Calculated properties

I41/amd Mo2N(100) on P63mc MgTe(10-10)
functional: r2SCAN+rVV10
shortest interfacial contact distance: 2.13 angstrom
interfacial dipole: -0.281 eV

P4/mmm NbRu(110) on R-3c InF3(0001)
functional: r2SCAN+rVV10 with HSE06 band edges
remark: this method failed a lab check: a barrier's change between two metals on one substrate
Schottky barrier to the conduction band: 0.651 eV
Schottky barrier to the valence band: 5.79 eV

Fm-3m RbCl(100) on R-3c RhF3(10-14)
functional: r2SCAN+rVV10 with HSE06 band edges
valence-band offset (film minus the substrate): -1.39 eV
conduction-band offset (film minus the substrate): 1.70 eV

film of B1 MgO(100) on tetragonal Ba2PbO4(112), lattice match 2
functional: r2SCAN+rVV10
ideal work of separation: 0.719 J/m2
shortest interfacial contact distance: 2.06 angstrom
interfacial dipole: 0.965 eV

vertical PtSeS/HfSeS heterostructure of monolayers
functional: r2SCAN+rVV10 with HSE06 band edges
remark: this method failed a lab check: barrier for holes
valence-band offset (bottom layer minus the top layer): 0.571 eV

hexagonal WC(10-11)/hexagonal ZnS(10-10) [4H polytype] Schottky contact
functional: r2SCAN+rVV10 with HSE06 band edges
remark: this method failed a lab check: a barrier's change between two metals on one substrate
Schottky barrier to the conduction band: 1.47 eV
Schottky barrier to the valence band: 1.97 eV

film of ε-Ni3N(0001) on B3 AlSb(111)A, lattice match 3
functional: r2SCAN+rVV10
shortest interfacial contact distance: 2.36 angstrom
interfacial dipole: 1.79 eV

Si1−xGex (x = 0.84375)–Si1−xGex (x = 0.1875) heterointerface grown on Si0.75Ge0.25(001)
functional: HSE06 + SOC
conduction-band offset (second layer minus the first layer): -0.326 eV
valence-band offset (first layer minus the second layer): 0.660 eV
calculated Eg(first layer): 0.673 eV
calculated Eg(second layer): 1.01 eV

Fm-3m Li2O(111) on P-3m1 Pr2O3(0001)
functional: r2SCAN+rVV10 with HSE06 band edges
remark: 4f levels left out
valence-band offset (film minus the substrate): 0.465 eV
conduction-band offset (film minus the substrate): 1.94 eV

ZrNi2RuBe2 [Cmmm, No. 65], (201) face, treated as non-magnetic
functional: r2SCAN
WF: 4.33 eV

P-421c Pd4Se(001) on P42/mnm MgSb2O6(001)
functional: r2SCAN+rVV10 with HSE06 band edges
remark: this method failed a lab check: a barrier's change between two metals on one substrate
Schottky barrier to the conduction band: 1.20 eV
Schottky barrier to the valence band: 2.07 eV

α-Co2Si(001)/rhombohedral B(01-12) Schottky contact, lattice match 2
functional: r2SCAN+rVV10 with HSE06 band edges
remark: this method failed a lab check: a barrier's change between two metals on one substrate
Schottky barrier to the conduction band: 1.35 eV
Schottky barrier to the valence band: 0.699 eV

Fm-3m Rb2O(111) on P63/mmc Na3P(0001), fit 2
functional: r2SCAN+rVV10
ideal work of separation: 0.523 J/m2
shortest interfacial contact distance: 2.20 angstrom
interfacial dipole: -1.41 eV

TaV8Zn3Ga2C4 [P-6m2, No. 187]
functional: r2SCAN
mean atomic volume: 12.3 Å³ per atom

orthorhombic Hf3AlN(010)/cubic CaO(100) Schottky contact
functional: r2SCAN+rVV10 with HSE06 band edges
remark: this method failed a lab check: a barrier's change between two metals on one substrate
Schottky barrier to the conduction band: 0.627 eV
Schottky barrier to the valence band: 4.69 eV

film of rhombohedral SbI3(10-11) on tetragonal ZnF2(110)
functional: r2SCAN+rVV10
ideal work of separation: 0.264 J/m2
shortest interfacial contact distance: 2.85 angstrom
interfacial dipole: -1.08 eV

hexagonal Nd(0001)/α-CaF2(111) Schottky contact, lattice match 2
functional: r2SCAN+rVV10 with HSE06 band edges
remark: this method failed a lab check: a barrier's change between two metals on one substrate; 4f levels left out
Schottky barrier to the conduction band: 1.73 eV
Schottky barrier to the valence band: 7.76 eV

CsRb2LuNb2O8 [P-3m1, No. 164]
functional: r2SCAN
incompressibility: 47 GPa

trigonal MgCl2(0001)/chalcopyrite AgAlTe2(101) stack
functional: r2SCAN+rVV10 with HSE06 band edges
valence-band offset (film minus the substrate): -3.43 eV
conduction-band offset (film minus the substrate): 1.61 eV

film of orthorhombic perovskite SrNbO3(010) on cubic VN(100)
functional: r2SCAN+rVV10
ideal work of separation: 2.76 J/m2
shortest interfacial contact distance: 2.10 angstrom
contact potential: -1.64 eV

film of orthorhombic YGe(010) on cubic KZnF3(110)
functional: r2SCAN+rVV10
shortest interfacial contact distance: 2.15 angstrom
interfacial dipole: -1.86 eV

I4/mmm SrO2(001) on F-43m GaAs(100)
functional: r2SCAN+rVV10
ideal work of separation: 0.903 J/m2
shortest interfacial contact distance: 1.82 angstrom
interfacial dipole: -1.34 eV

Ti2Cr3Ge [P6_3/mmc, No. 194]
functional: r2SCAN
formation energy from the elements: -0.13 eV/atom

GaP(001) with an Er3Si5 overlayer
functional: r2SCAN
interfacial energy γ: -0.0406 J/m2